[HISS] Pb3CdSSe3, 2D form: calculated widest gap near the Fermi level = 1.972 eV, calculated gap between filled and empty levels = 1.972 eV
[DD-r²SCANH] monoclinic CsGaSe2 [C2, No. 5], As-on-Se substitution (6-fold site), substituted fraction x = 1/16 (remark: doubtful): calculated widest gap near the Fermi level = 2.702 eV
[DFT-HSE06] In2GaTeSe2, neutral Ga vacancy defect (next to 1 In, 2 Se and 1 Te) in a sheet, calculated in a cell of 36 atoms: calculated widest gap near the Fermi level = 1.798 eV, largest spin moment on one atom = 0.144 μB
[DFT-HSE06] stannite Cu2CdSiTe4, Pt-on-Cd substitution, substituted fraction x = 1/4: calculated widest gap near the Fermi level = 0.813 eV, calculated gap between filled and empty levels = 0.000 eV